Task: estimate the r²SCAN+D3(BJ) result for Br-site Te in WCl$_3$Br (No. 12) (1 in 6) (remark: doubtful: it includes the strain energy of another functional's geometry).
Answer: substitution energy 1.8 eV

Q: What does TM give for Sb-site Bi in AgSrBaSb (No. 216) (1 in 8)?
A: The substitution energy is 0.3 eV.

Q: What does PBEsol give for Ti-site In in TiHfSr$_2$O$_6$ (No. 12) (1 in 4)?
A: The substitution energy is 7.2 eV.

Task: estimate the AM05 result for Ni-site W in In$_3$Ni$_2$ (No. 164) (1 in 12) (remark: doubtful: it includes the strain energy of another functional's geometry).
Answer: substitution energy 2.9 eV

Q: What does optB88-vdW give for a Cs-on-K substitution (next to 3 As, 6 K and 1 P) in As1 K4 P1 Zn1 (R3m, no. 160) (1 in 16) (remark: doubtful: it includes the strain energy of another functional's geometry)?
A: The substitution energy is 0.1 eV.

Q: What does PBEsol give for Hf-site Ta (site 1 of 2) in NbTiHf$_2$Si$_8$ (No. 6) (1 in 4)?
A: The substitution energy is 0.9 eV.

Task: estimate the PBEsol result for S-site P (site 1 of 2) in CdCu$_2$GeS$_3$Te (No. 8) (1 in 12).
Answer: substitution energy 1.1 eV

Task: estimate the MACE-MPA-0 (machine-learned potential) result for Ag on a lattice site (site 4 of 4) in Mn (No. 217) (1 in 29).
Answer: substitution energy 2.2 eV

Q: What does SevenNet-0 (machine-learned potential) give for Ti-site Mn in RhTiAs (No. 157) (1 in 9)?
A: The substitution energy is 1.3 eV.

Q: What does r²SCAN+D3(BJ)-ATM+SOC give for In-site Tl (site 1 of 2) in In$_2$ZnCu$_2$S$_5$ (No. 1) (1 in 8)?
A: The substitution energy is 1.4 eV.

Task: estimate the HSE06 result for Ga-site Sn (site 1 of 8) in Ga$_8$P$_2$As$_3$Sb$_3$ (No. 6) (1 in 16).
Answer: substitution energy 1.4 eV

Q: What does rVV10 give for As substituting for S in Sb2SSe2 (R3m) (1 in 7)?
A: The substitution energy is 1.1 eV.

Task: estimate the HSE06 result for Ge-site Sn in HfGe$_2$SiO$_8$ (No. 12) (1 in 4) (remark: doubtful: it includes the strain energy of another functional's geometry).
Answer: substitution energy 0.4 eV

Q: What does r²SCAN+rVV10 give for Ga-site Ni in Ga$_2$In$_3$P$_2$Sb$_3$ (No. 5) (1 in 6)?
A: The substitution energy is 1.5 eV.

Q: What does PBEsol give for As substituting for Si (site 1 of 5) in VCo2NiSi5 (P3m1) (1 in 20)?
A: The substitution energy is 0.8 eV.

Task: estimate the PET-OMat-S (machine-learned potential) result for Pd substituting for Pt in YbPtBi (F-43m) (1 in 16).
Answer: substitution energy 0.4 eV

Task: estimate the PBEsol result for Mg-site Ag in AlTi$_3$Mg$_2$S$_8$ (No. 166) (1 in 4).
Answer: substitution energy 1.8 eV

Task: estimate the r²SCAN+SOC result for Ba-site K in AuMgBa (No. 187) (1 in 8).
Answer: substitution energy 0.9 eV

Task: estimate the r2SCAN result for Sn substituting for In (site 5 of 5) in In5Al2N3As4 (R3m) (1 in 15).
Answer: substitution energy 0.4 eV

Task: estimate the MACE-MPA-0 (machine-learned potential) result for As-site Cu in CdAs$_2$ (No. 98) (1 in 16).
Answer: substitution energy 1.4 eV

Q: What does BEEF-vdW give for Ti-site Hf in CuMoTiZr (No. 216) (1 in 8) (remark: doubtful: it includes the strain energy of another functional's geometry)?
A: The substitution energy is -0.1 eV.

Task: estimate the HSE06 result for Ge-site In (site 2 of 8) in Ni$_5$Co$_3$Ge$_8$ (No. 6) (1 in 16).
Answer: substitution energy 1.1 eV

Task: estimate the PBEsol result for As-site Sn in GaAs (No. 136) (1 in 16).
Answer: substitution energy 1.5 eV

Q: What does r2SCAN give for Ta-site Hf in TaYGe (No. 139) (1 in 10)?
A: The substitution energy is -0.2 eV.